Calculated properties

Compound  Symmetry  System  Functional  Formation energy E_f [eV]
BiGeTe3  P-31m  neutral Te vacancy defect, Te-rich  r²SCAN+D4  1.21
HfZr2N4  Pnma  neutral N vacancy, N-rich  r2SCAN meta-GGA  2.95
AgIn3Sb2Te2  P-4m2  neutral Te vacancy defect, Te-rich  r²SCAN+rVV10  2.33
La3YO6  Ia-3  neutral La vacancy, La-rich  r2SCAN meta-GGA  12.58
KBaAsO4  Pnma  neutral O vacancy, O-rich  r2SCAN meta-GGA  3.00
Pb3TiO5  P2_1  neutral O vacancy defect, O-rich  r²SCAN+rVV10  3.63
RbSbSe2  C2/c  neutral Sb vacancy defect, Sb-rich  r²SCAN+rVV10  2.11
AlSiTe  R-3m  neutral Te vacancy defect, Te-rich  r2SCAN meta-GGA  2.89